r2SCAN gives LiInGaAsS2 in Imm2 a D_calc of 4.03 g cm⁻³, a decomposition energy (negative if stable) of 61 meV/atom and a cohesive energy of the solid of 3.46 eV/atom.

r2SCAN predicts that Ba2GaPSe2 in No. 62 has a D_calc of 5.03 g cm⁻³, a decomposition energy (negative if stable) of 171 meV/atom and a cohesive energy of the solid of 4.16 eV/atom.

r2SCAN predicts that chalcopyrite CuGaSe2 has a D_calc of 5.54 g cm⁻³, a decomposition energy (negative if stable) of -42 meV/atom and a cohesive energy of the solid of 3.52 eV/atom. Experiment gives it a density of 5.57 g/cm³ (chalcopyrite, X-ray density, X-ray diffraction) and a cohesive energy of 3.456 eV per atom (mass spectrometry).

r²SCAN+rVV10 predicts that TiSnSi2Se6 in R3 has a D_calc of 4.67 g cm⁻³ and a cohesive energy of the solid of 4.09 eV/atom.